Q: What does HSE06 on r2SCAN geometries give for an In atom (neighbours O at 2.11, 2.19, 2.19, 2.25, 2.30 and 2.44 Å; nearest metal In at 3.38 Å; 4.67 Å from the defect) at an O vacancy (charge +1; the missing O was bonded to 3 In; nearest metals In at 2.0 Å, In at 2.0 Å, In at 2.3 Å, Zn at 3.4 Å and Zn at 3.5 Å) in amorphous In-Zn-O with In:Zn = 5:1 (remark: not checked against measurements; a learned potential made the glass; it may ionize in a larger cell; this method's Ga and In couplings were 30 to 70% too small in two measured radicals; the isotropic part lacks core polarization; this form is never the stable one in HSE06)?
A: The isotropic hyperfine constant A_iso of ¹¹⁵In is 107 MHz, the weakest principal hyperfine coupling to the indium-115 nucleus is 106 MHz, the ¹¹⁵In HFCC (intermediate-magnitude principal component) is 106 MHz and the principal ¹¹⁵In hyperfine coupling constant of greatest magnitude is 110 MHz.

Task: estimate the B2GP-PLYP-D3(BJ)//ωB97X-D3(BJ) result for the gas-phase dissociative electron attachment e⁻ + Sn(NMe2)4 → Sn(NMe2)3 + NMe2⁻ (remark: not checked against measurements).
Answer: thermochemical threshold E_th(0 K) 1.93 eV

Q: What does r2SCAN with a full core hole give for an O atom (neighbours Zn at 2.02 Å (which has 4 O), Zn at 2.03 Å (4 O), In at 2.19 Å (6 O), In at 2.19 Å (6 O)) in amorphous InGaZnO_x (In/Ga/Zn molar ratio 2/1/2) (pristine, quenched model 2, 1 eV broadening, energies calibrated against the measured ZnO peak) (remark: not checked against measurements; a learned potential made the glass)?
A: The cross section at the 1st of 3 maxima in the O K-edge NEXAFS spectrum is 1.24 Mb, the σ_abs at O K-edge peak 2 of 3 is 0.78 Mb and the O K-edge absorption cross section at the 3rd of 3 peaks is 0.48 Mb.

Task: estimate the scalar-relativistic r2SCAN result for a pair of neutral Li and Mn atoms in vacuum (putative electronic ground state).
Answer: E(HOMO) at a distance of 2.2 Å -2.52 eV and E(HOMO) at a distance of 2.4 Å -2.34 eV

Task: estimate the HSE06+D3(BJ)//r2SCAN+rVV10 result for a supported W_4 cluster on a single layer of MoS2 (lowest-energy isomer identified, without surface reaction) (remark: the same calculation in r2SCAN+rVV10 missed its lab check; rests on an intact structure that is metastable against reacting with the surface).
Answer: binding energy per atom relative to isolated adatoms (positive = bound) 2.50 eV, per-atom atomisation energy of the adsorbed cluster into gas-phase atoms, leaving the clean slab 4.56 eV and energy to split into supported clusters of 2 and 2 atoms 4.72 eV

Task: estimate the harmonic transition-state theory on rev-vdW-DF2 result for CNH2(a) → NH2(a) + C(a) on PtSi(011) (Si termination, b < a < c) (remark: this method missed its lab check on barriers; the surface itself rearranges; a much lower path may exist).
Answer: log10 of the forward rate coefficient in s⁻¹ at 200 °C -4.8, log10 of the forward rate coefficient in s⁻¹ at 300 °C -1.7, log10 of the forward rate coefficient in s⁻¹ at 400 °C 0.4 and log10 of the reverse rate constant in s⁻¹ at 300 °C, per site at unit coverages -1.1

Q: What does PBEsol give for Zr-doped o-HfO2 (Pca2₁) at 50% of the cation sites, with the dopants layered in successive adjacent cation planes perpendicular to b (Hf16Zr16O64 supercell, cell shape and volume relaxed to zero stress) (remark: not checked against measurements)?
A: The mean high-frequency relative permittivity is 5.33.

Task: estimate the PBEsol result for the band of the symmetric C-H stretch of CH3 bonded to O (one mode per cell) at the reacting site after the step O-H* + Hf(MeCp)2Me(OMe) → O-Hf(MeCp)2(OMe)* + CH4 on α-cristobalite SiO2(101) surface with 4.9 single silanol groups per nm² (cell area 1.6 nm²) (remark: such values missed their lab check in r2SCAN+rVV10; the product may have lower forms).
Answer: harmonic frequency ω 2923 cm⁻¹

Task: estimate the r²SCAN result for MoSi2 (space group I4/mmm, #139) (C11b phase, sheared on the (110) plane in the [1-11] direction with the other stresses relaxed, hydrostatic pressure fixed at 8 GPa, stress and strain measured from the hydrostatically loaded state).
Answer: lowest phonon frequency on a small supercell's q-grid at shear strain γ = 21% (zone-center acoustic modes omitted, negative for an unstable mode) 1.85 THz

Task: estimate the rev-vdW-DF2 result for MoF5 adsorbed on Mo(110) already carrying 10.7 H adatoms per square nanometre (surface cell area 1.12 nm²) (remark: an adsorbed state may be short-lived).
Answer: d_min(Mo_ads-Mo_surf) 2.49 Å, shortest interfacial F–Mo bond, adsorbate F to surface Mo 2.10 Å and longest molybdenum-fluorine bond length in the adsorbate 2.31 Å

Q: What does rev-vdW-DF2 give for RhCl(CO)2 adsorbed on Rh(111) already carrying 11.9 H adatoms per square nanometre (surface cell area 1.01 nm²)?
A: The d_min(Rh_ads-Rh_surf) is 2.62 Å, the shortest interfacial C–Rh bond, adsorbate C to surface Rh is 2.01 Å, the shortest interfacial Cl–Rh bond, adsorbate Cl to surface Rh is 2.43 Å, the longest rhodium-carbon bond length in the adsorbate is 2.00 Å, the longest carbon-oxygen bond length in the adsorbate is 1.18 Å and the d_Rh–Cl of the adsorbed species is 2.36 Å.

Q: What does PBE0-D3(BJ)//ωB97X-D3(BJ) give for the gas-phase dissociation BMe2F → BMe2 + F (remark: not checked against measurements)?
A: The bond dissociation energy D_0 is 7.11 eV.

Q: What does PBEsol on r2SCAN+rVV10 geometries give for KNbO3 (perovskite) ((001) film, +3% biaxial epitaxial strain, Amm2, a_pc ≤ b_pc) (remark: not checked against measurements)?
A: The a-axis Born effective charge averaged over the K atoms is 1.20 e, the avg. K Born effective charge (BEC, bb component) is 1.20 e, the Born effective charge along c averaged over all K ions is 1.15 e, the a-axis Born effective charge averaged over the Nb atoms is 6.52 e, the avg. Nb Born effective charge (BEC, bb component) is 6.52 e and the Born effective charge along c averaged over all Nb ions is 8.48 e.

Task: estimate the transition-state theory on ωB97M(2)//PBE0-D3(BJ) result for the gas-phase reaction SiH2Cl2 + H2O → SiHCl2(OH) + H2 (remark: not checked against measurements; the barrier from the reactants' complex may be much higher).
Answer: log10 k_eff (s⁻¹) per molecule at 100 Pa co-reactant pressure and 200 °C -13.0, log10 k_eff (s⁻¹) per molecule at 100 Pa co-reactant pressure and 300 °C -10.2 and log10 k_eff (s⁻¹) per molecule at 100 Pa co-reactant pressure and 400 °C -8.3

Q: What does r²SCAN give for Mo_Ni at the Σ5(310)[001] STGB in NiAl (CsCl structure) (segregant areal density 3.86 nm^-2)?
A: The minimum Mo–Al separation is 2.69 Å, the minimum Mo–Ni separation is 2.79 Å, the d_min(Mo-Mo) is 2.86 Å and the segregation-induced normal expansion of the grain boundary, relative to the undecorated boundary is 0.21 Å.

Task: estimate the PBE0-D3(BJ)//ωB97X-D3(BJ) result for the dissociation of gaseous AlBr3(CO) into AlBr3 and CO (remark: not checked against measurements).
Answer: bond dissociation energy D_0 0.54 eV

Q: What does B2GP-PLYP-D3(BJ)//ωB97X-D3(BJ) give for the gas-phase dissociation Si(iBu)F2 → Si(iBu)F + F (remark: not checked against measurements)?
A: The bond dissociation energy D_0 is 5.20 eV.

Task: estimate the r2SCAN with semicore states result for a Ga atom (bonded to 4 O at 1.82 to 1.88 Å) in amorphous InGaZnO_x (In/Ga/Zn molar ratio 2/1/1) (pristine structure from quench run 4) (remark: such values missed their lab check; a learned potential made the glass).
Answer: ⁷¹Ga QCC (C_Q) 6.3 MHz

Q: What does HSE06+rVV10 on r2SCAN+rVV10 geometries give for one Cr atom on freestanding single-layer h-BN with an isolated B monovacancy (remark: not checked against measurements; leaving the opening costs more)?
A: The out-of-plane migration barrier through the layer from the landing site is 1.57 eV.

Task: estimate the rev-vdW-DF2//r2SCAN+rVV10 result for adsorbed MoO2Cl2 on amorphous InGaZnO4 at an OH coverage of 6.9 groups per nm² (coverage 0.86 per nm², reacted: split into MoO2Cl (on O) and Cl (on Ga), 1 Mo-Cl bond opened) (remark: not checked against measurements; one small patch, and a learned potential made the glass; the surface is metastable, as it has a lower form; other products may be lower).
Answer: energy of reactive adsorption from the gas phase, negative for exothermic adsorption -1.93 eV

Task: estimate the PW6B95-D3(BJ)//ωB97X-D3(BJ) result for the gas-phase reaction MoCl5 + SiH3OSiOSiH3 → Mo(SiCl(OSiH3)2)Cl4 (second reactant: a molecular model of a twofold Si, which is a silylene; surface modeled: silica) (remark: not checked against measurements; the new group bends back onto the metal, which a surface may not allow).
Answer: reaction enthalpy ΔH_r (298 K) -223.4 kJ/mol

Q: What does ωB97M-V/C-PCM//B3LYP-D4 give for aqueous-phase Si–N bond cleavage by H2O in the silicon nitride model cluster Si(OH)3-NHSiF3 (3 additional explicit water molecules, pure water, associative mechanism) (remark: this method missed its lab check; ωB97M-V's Si-N barriers are far below those from measured etch rates)?
A: The Gibbs free energy of activation ΔG‡ at 25 °C for the greatest climb from the reactants or any previously reached minimum is 94.4 kJ/mol and the base-10 logarithm of the per-bond Eyring rate (s⁻¹) in neat water at 25 °C is -3.7.

Q: What does optB88-vdW//rev-vdW-DF2 give for SiF2I/Mo5Si3(110) (Si-terminated) (remark: the same calculation in rev-vdW-DF2 missed its lab check)?
A: The formation energy w.r.t. HF(g) + SiH4(g) + HI(g) + H2(g) is -4.39 eV.

Task: estimate the HSE06 on r2SCAN geometries result for a Zn atom (neighbours O at 1.92, 1.95 and 1.96 Å; H at 1.72 Å; nearest metal Zn at 2.84 Å; 1.72 Å from the defect) at interstitial H (charge 0; as H on metal; nearest metals Zn at 1.7 Å, Zn at 1.7 Å, Zn at 2.5 Å, Zn at 2.9 Å and Zn at 3.0 Å) in amorphous In-Zn-O with In:Zn = 1:5 (remark: a learned potential made the glass; the structure isn't a minimum in HSE06; this form is never the stable one in HSE06).
Answer: site-projected s spin magnetisation (PAW sphere) -0.007 electrons, p spin population ρ_p inside the atom's PAW sphere 0.013 electrons and net spin of d character in the atom's projector augmented-wave sphere 0.044 electrons